First-principles data

## IrSi (space group Pnma), Be migration by the vacancy mechanism, on Si's site, paired with a vacancy of Si, axes b < a < c
optB86b-vdW on r2SCAN geometries results
remark: not checked against measurements; activation energies built on it missed their lab check
diffusion barrier along [010]: 0.81 eV
upper limit on the migration energy for diffusion in all three dimensions: 1.45 eV
highest saddle-point energy for solute jumps, relative to the most stable solute–vacancy pair: 0.75 eV

## rearranged form of amorphous SiO2 with OH, then modified (added HF: 0.7 per nm²), recoil ejection of SiF(OH) from the surface, kick along the outward normal to the group SiF(OH) as a whole, which has 2 Si-O bonds to the surface and whose Si lies 2.58 Å below the highest atom, 1.45 nm² cell at 0 K, one trajectory after a recoil of 15.68 eV, the departing fragment being the kicked atoms with any ligands that hung on them, less any that have broken away
r2SCAN molecular dynamics results
remark: a learned potential made the glass
normal-component kinetic energy of the leaving fragment at 7.88 fs: 12.99 eV
normal-component kinetic energy of the leaving fragment at 17.37 fs: 8.14 eV
normal-component kinetic energy of the leaving fragment at 29.22 fs: 3.73 eV
normal-component kinetic energy of the leaving fragment at 46.73 fs: 1.72 eV
normal-component kinetic energy of the leaving fragment at 75.65 fs: 0.68 eV
normal-component kinetic energy of the leaving fragment at 110.39 fs: 0.68 eV

## CoSi₂(110), Co/Si-terminated: cyclo[CH(SiI₂)CHCHCHCH]* → cyclo[CH(SiI)CHCHCHCH]* + I*
rev-vdW-DF2 results
remark: not checked against measurements
energy of reaction with all species adsorbed separately: -0.12 eV

## amorphous GeSe2, reaction Ge-Se + H2O → Ge-OH + H-Se of one molecule with one Ge-Se bond, at one 2.4 Å bond picked for a low product, with the attacked Ge bonded to 4 Se, and the leaving Se to 1 Se and 1 Ge at an angle of 108° to the bond
r2SCAN+rVV10 results
remark: this method missed its lab check on reaction energies; a learned potential made the glass
reaction energy ΔE referenced to the isolated molecule and the bare glass, negative if favorable: -0.27 eV

## reaction of RuH(O)F₃ with H₂ to form RuH₂(O)F₂ and HF in the gas phase
CCSD(T)//ωB97X-D3(BJ) results
remark: the same calculation in ωB97M-V missed its lab check on activation energies; a species has a lower, rearranged form; its basis overbinds saddles with such heavy atoms, so the barrier is probably too low
enthalpy of the singlet transition state relative to the separated reactants at 298 K: 97.1 kJ/mol

## F interstitial in amorphous Ga-Zn-O (Ga:Zn = 5:1), site where it relaxes to a fluoride ion in charge state -1, F coordinated to two Ga atoms at 1.96 and 2.03 Å, E_F at the CBM, relative to ½F₂
r2SCAN meta-GGA results
remark: a learned potential made the glass; not checked against measurements; one site in one model; includes a lasting rearrangement of the glass
formation energy at charge -1: -3.36 eV

## a bilayer of α-In2Se3-type In2Te3 (fourfold side down) on α-In2Se3-type In2Te3 (fourfold side up) in AcBbA BaAcB stacking, sites lettered from the bottom, anions in capitals
rev-vdW-DF2 results
remark: not checked against measurements
theoretical bandgap: 0.37 eV

## near-interface V_Ga, fully strained (pseudomorphic) Al₀.₅Ga₀.₅N on GaN(0001), 4.1 Å into the Al0.5Ga0.5N from interface 1, the Ga face, (0001), of GaN against Al0.5Ga0.5N, at a site bonded to 4 N, Fermi level at the VBM of GaN, against α-Ga
HSE06 hybrid DFT results
remark: one site in one model; a hybrid's energy for a metal is a doubtful reference; not checked against measurements
formation energy of the defect with charge q = 0: 7.82 eV
formation energy of the defect with charge q = -1: 9.20 eV
formation energy of the defect with charge q = -2: 10.98 eV
formation energy of the defect with charge q = -3: 13.11 eV

## bare W(110), band of the antisymmetric Mo-F stretch of F bonded to Mo and W (mixed with the W-F stretch of F bonded to Mo and W; 2 modes per cell) at the reacting site after the step MoF6 → MoF5* + F*, 1.1 nm² cell
rev-vdW-DF2 results
remark: the product may have lower forms
bond length averaged over the stretching bonds: 2.043 Å

## Pca2₁ HfO₂ with 6.25% Sn on the cation sites, biaxially strained (+2%) (111) film, single Hf₃₀Sn₂O₆₄ SQS, coherent polarization reversal, O-crossing path through Pbcm (cation planes traversed)
DFT (PBEsol) results
remark: the same calculation in r2SCAN+rVV10 missed its lab check; real films switch at far lower fields
intrinsic coercive field from the maximum slope of the switching path, forward: 17.5 MV/cm
intrinsic coercive field from the maximum slope of the switching path, backward: 18.1 MV/cm

## HfZrO4 (space group Pc), La on Hf's site next to Y on Zr's site, polar orthorhombic phase, Hf and Zr in alternate (001) planes, charge -1, spin 1/2, about C1 symmetry, nucleus: La with 8 O at 2.22 to 3.07 Å, part of the defect, 4.71 Å from the atom with the most spin
HSE06 hybrid DFT results
remark: this charge is never the stable one; the defect's images may have set the spin's place
Voronoi spin population of the atom: 0.009 electrons
PAW-sphere s spin population of the atom: 0.001 electrons
PAW-sphere p spin population of the atom: 0.007 electrons
d-orbital spin population in the atom's PAW sphere: -0.001 electrons
N_f↑ − N_f↓ in the atom's PAW sphere: 0.002 electrons

## amorphous In-Ga-Zn oxide (In:Ga:Zn = 1:2:1), 11 O atoms (those within 4 Å of the defect) at an O vacancy holding one H (charge +1; as H on metal; the missing O was bonded to 1 In and 2 Ga; nearest metals Ga at 1.8 Å, In at 2.3 Å, Zn at 2.8 Å, Zn at 2.8 Å and Zn at 3.1 Å)
r2SCAN meta-GGA results
remark: not checked against measurements; a learned potential made the glass; without the cell's charged background, about 0.2 eV higher per unit of positive charge
mean initial-state O 1s core-level shift (CLS) in binding energy vs. the same atoms without the defect: -0.01 eV

## reaction Rh(hfac)(CO)2* + O* → Rh(hfac)(CO)* + CO2* on Rh(100), hfac: hexafluoroacetylacetonate
optB88-vdW//rev-vdW-DF2 results
remark: this method puts whole depositions too far uphill
energy of reaction with all species adsorbed separately: 0.64 eV

## clean α-Al₂O₃(0001), N atom (in C8H24N4Ta; bonded to 2 C and Ta, and to Al of the surface; one of 2 alike) of reacted Ta(NMe2)5 (split into C8H24N4Ta (on Al and O) and C2H6N (on Al)), adsorbed at a surface density of 0.73 × 10¹⁴ per cm²
PBEsol ΔSCF on r2SCAN+rVV10 geometries results
remark: not checked against measurements; other products may be lower
N 1s binding energy shift with respect to N bonded to 2 C and Ta in gaseous pentakis(dimethylamido)tantalum, average of 5 such atoms: 1.41 eV

## monoclinic HfO₂, Nb_Hf-Si_Hf, total magnetic moment 1 μB for q = 0 and 2 μB for q = -1, metastable configuration at q = 0
DD-r2SCAN + one-dimensional multiphonon theory with HSE06 coupling results
remark: from an extrapolated curve; such values missed their lab check badly, and real capture can be far faster
direct NMP electron capture cross section, 300 K, charge state 0: 1.1e-17 cm²

## Al₂O₃ film on the As-terminated In₀.₅Ga₀.₅As(001) substrate, Al atom (bonded to 5 O at 1.84 to 2.12 Å and 1 As at 2.73 Å; bonded to the added O; 1.4 Å into the amorphous Al2O3 from the interface) at an As dangling bond (backed by one Al, one Ga and one In) with added OH (charge -1; spin moment 1 μB; 0.1 Å into the In0.5Ga0.5As from the interface) in a stack
PBEsol ΔSCF on HSE06 geometries results
remark: atoms' shifts narrowly missed their lab check; one small model of the interface; the alloy is an ordered stand-in; the passivant doesn't stay bonded at the defect; the defect has rebonded away from its first site; the frozen core made Al's shifts 12% off in test molecules
initial-state term of the Al 2p XPS chemical shift, measured from the mean peak position within the amorphous Al₂O₃ layer of the model without the defect: 0.18 eV
Al 2p final-state shift, referenced to the mean peak position in the interior of the pristine amorphous Al₂O₃: -0.91 eV

## the gas-phase protolysis BCl3 + CH3C(O)OH → BCl2OC(CH3)(O) + HCl
PBE0-D3(BJ)//ωB97X-D3(BJ) results
H(products) − H(reactants) at 298 K: -11.7 kJ/mol

## adsorbate-free Ag(111), reaction NH3 → NH2* + H* (dissociative adsorption), 1.15 nm² surface cell
transition-state theory on rev-vdW-DF2//r2SCAN+rVV10 results
remark: r2SCAN+rVV10 missed its lab check on barriers
lg(k/s⁻¹), adsorbed state → TS, at 300 °C: -5.0
lg(k/s⁻¹), adsorbed state → TS, at 400 °C: -2.4

## amorphous SiO₂ sandwiched between TiN(001) electrodes with 1.7 additional O atoms/nm², Ti atom (bonded to 5 N at 1.98 to 2.25 Å and 1 Si at 2.98 Å; 2.2 Å from the defect's centre; in the electrode's outer plane) at an O vacancy (2.0 Å into the amorphous SiO2 from the electrode's outer plane) in a stack
r2SCAN meta-GGA results
remark: one small model of the interface
ground-state atoms-in-molecules (AIM) charge on Ti: 1.80 e

## amorphous 1:1:4 indium-gallium-zinc oxide, O atom (bonded to 2 In and 2 Zn; 2.75 Å from the defect) at an O vacancy holding one H (charge -1; as H on metal; the missing O was bonded to 1 Ga and 2 Zn; nearest metals Zn at 1.4 Å, Ga at 1.8 Å, Zn at 2.0 Å, Zn at 3.4 Å and In at 3.6 Å)
r2SCAN meta-GGA results
remark: not checked against measurements; a learned potential made the glass; it may ionize in a larger cell; metals trap two of the electrons, and in HSE06 such forms are almost never as stable as charge +1; without the cell's charged background, about 0.2 eV higher per unit of positive charge; with the core hole its sign may differ
O 1s binding energy shift in the initial-state approximation, relative to the O mean in the pristine film: 0.12 eV
initial-state O 1s core-level binding energy shift relative to the same atom in the defect-free structure: 0.00 eV

## substrate-free single-layer h-BN, one impact of a neutral 5 eV Cl atom, incident along the normal, on a line that passes 0.71 Å from B at the top and 0.73 Å from N at the top, slab at 0 K, at the moment of the greatest force on the projectile
r2SCAN molecular dynamics results
remark: one trajectory, not a mean
total force on the impinging particle: 11.1 eV/Å
distance between the projectile and the nearest B atom: 1.67 Å
depth z of the projectile (z = 0 at the topmost host atom, z > 0 below): -1.54 Å
kinetic energy (KE) of the impinging particle: 0.95 eV

## cubic GaSb, Si_Sb-Hᵢ, most stable configuration of each charge state
HSE06 hybrid DFT results
remark: not checked against measurements
lowest eigenvalue of the elastic dipole tensor in charge state 0 (positive for lattice expansion): -1.7 eV
P_2 (q = 0), elastic dipole tensor eigenvalue with P_1 ≤ P_2 ≤ P_3 (positive for expansion): -1.7 eV
maximum eigenvalue of the elastic dipole tensor P_ij for q = 0 (positive = expansive): 1.3 eV

## Si-N bond breaking by aqueous N(CH₃)₄⁺/OH⁻ etchant in the Si nitride model cluster Si(OH)₂F-NHSiH₃, associative mechanism, 3 additional explicit waters, preformed etchant complex at 1 mol/L
LC-ωPBE-D3(BJ)/SMD//B3LYP-D4 results
remark: this method missed its lab check
free energy of the Si–N bond-breaking transition state TS4 relative to the isolated reactants at 25 °C: -0.6 kJ/mol
Gibbs free energy of the product complex relative to the separated reactants at 25 °C: -49.7 kJ/mol

## HfSiO4 (space group I41/amd), P on Si's site next to a vacancy of Hf, charge 0, spin 1/2, about C1 symmetry, nucleus: O with 1 Si at 1.61 Å and 2 Hf at 2.12 to 2.28 Å, 2.75 Å from the atom with the most spin
r2SCAN on HSE06 geometries results
remark: this charge is never the stable one; in a test radical the isotropic part was over 25% off the all-electron value
a_iso(¹⁷O): -2.21 MHz
¹⁷O dipolar hyperfine coupling T (A∥ = a_iso + 2T): -5.32 MHz